DFT results

According to r2SCAN on r2SCAN+rVV10 geometries, an O atom (in C3H8AlO2; bonded to C and Al, and to Hf of the surface) of the adsorbed product of the step O-AlMe(OiPr)* + H2O → O-Al(OH)(OiPr)* + CH4 (earlier: AlMe2(OiPr) monomer binds at O-H and loses Me as CH4) on hydroxylated monoclinic HfO2(-111), with 2.3 terminal OH and 2.3 bridging OH per nm² (coverage 0.76 per nm²) (remark: the product may have lower forms) has a net Bader charge of the oxygen atom in the ground state of -1.36 e, a Bader charge of O with the core hole (hole charge included) of -0.79 e and a gain in QTAIM electron population of the adsorbate due to the core hole (exaggerates the charge transfer) of 0.18.

At the r2SCAN on r2SCAN+rVV10 geometries level, a surface O atom (bonded to H and 2 Al, and to Zr of the adsorbate; donating an H bond to O; 1.2 Å below the adsorbate-free surface's top heavy atom) beside intact adsorbed Zr(NEtMe)4 on amorphous Al2O3 bearing 7.2 OH groups per square nanometer (surface coverage 0.45 nm⁻²) (remark: one small patch, and a learned potential made the glass; the surface is metastable, as it has a lower form; at best metastable, as a reacted form is lower; a bond of the surface opens) shows a net Bader charge of the oxygen atom in the ground state of -1.52 e and a Bader charge of O with the core hole (hole charge included) of -0.98 e.

According to r2SCAN on r2SCAN+rVV10 geometries, an O atom (in a molecule with no bond to the surface; bonded to H and C; donating an H bond to O) of intact adsorbed CF3COOH on α-cristobalite SiO2(101) surface with 2.4 OSi(CH3)3 and 2.4 OH groups per nm² (surface coverage 0.61 nm⁻²) (remark: one of several forms of this termination; at best metastable, as a reacted form is lower) has a net Bader charge of the oxygen atom in the ground state of -1.25 e, a Bader charge of O with the core hole (hole charge included) of -0.76 e and a gain in QTAIM electron population of the adsorbate due to the core hole (exaggerates the charge transfer) of 0.11.